DFT results

[DFT-HSE06] wurtzite aluminum nitride, substitutional Zr on the Al site complexed with substitutional Ti on the Al site, charge +1, spin 1/2, about Cs symmetry, nucleus: Ti with 4 N at 1.94 to 2.07 Å, part of the defect and with the most spin (remark: not checked against measurements): nuclear quadrupole coupling constant C_Q of ⁴⁷Ti = -29.9 MHz, EFG asymmetry parameter η = 0.22
[r2SCAN on HSE06 geometries] anatase (titania), substitutional Y on the Ti site complexed with substitutional Y on the Ti site, charge -1, spin 1/2, about C1 symmetry, nucleus: Ti with 6 O at 1.84 to 2.05 Å, 2.05 Å from the atom with the most spin: nuclear quadrupole coupling constant C_Q of ⁴⁷Ti = 25.5 MHz, Voronoi atomic spin population ρ = -0.028 electrons